First-principles data

When PbH3Br in Cmc2_1, #36 (2.5 GPa) is calculated with HSE06+D3 (remark: doubtful), the direction-averaged hole mass mh (harmonic mean) is 0.865 m_e.
We ran TASK on MgHF in Pmn2_1, #31 and found that its direction-averaged hole mass mh (harmonic mean) is 1.487 m_e and its median ħω of optical transitions is 12.27 eV.
We ran TASK on C8H10N2 in P21/c (at 8 GPa) and found that its direction-averaged hole mass mh (harmonic mean) is 1.183 m_e.
When cadmium magnesium telluride (Cd3Mg2Te5) in R3m, #160 (+1.6% (0001) biaxial strain) is calculated with DFT-r2SCAN, the direction-averaged hole mass mh (harmonic mean) is 0.319 m_e, the total energy per atom referenced to zero strain is 3.629 meV/atom and the mean in-plane stress σ∥ (positive = tensile) is 1.104 GPa.
When gallium aluminum arsenide (GaAl2As3) in P3m1, #156 (in the GaAl2P3 lattice) is calculated with GLLB-SC, the direction-averaged hole mass mh (harmonic mean) is 0.248 m_e.
We ran DFT-PBEsol on W4Se5S3 in Cm, #8 and found that its direction-averaged hole mass mh (harmonic mean) is 0.803 m_e.
We ran rev-vdW-DF2 on C2N2Te2 in P2_12_12_1, #19 (remark: doubtful) and found that its direction-averaged hole mass mh (harmonic mean) is 2.551 m_e.
When hafnium titanium oxide (HfTi3O8) in C2/m, #12 is calculated with DFT-r2SCAN, the direction-averaged hole mass mh (harmonic mean) is 2.327 m_e.
We ran rev-vdW-DF2 on Mo4Te7Se in Cm, #8 and found that its direction-averaged hole mass mh (harmonic mean) is 2.005 m_e.
We ran r2SCAN+D3(BJ) on C7H4Cl2O in P2_1, #4 (-1.5% (001) biaxial strain) (remark: doubtful) and found that its direction-averaged hole mass mh (harmonic mean) is 2.415 m_e.
When Cd4SSe3 in Pmm2, #25 is calculated with DFT-PBEsol, the direction-averaged hole mass mh (harmonic mean) is 0.182 m_e.
When calcium titanium oxide (CaTiO3) in P4mm, #99 is calculated with GLLB-SC (remark: doubtful), the direction-averaged hole mass mh (harmonic mean) is 1.665 m_e.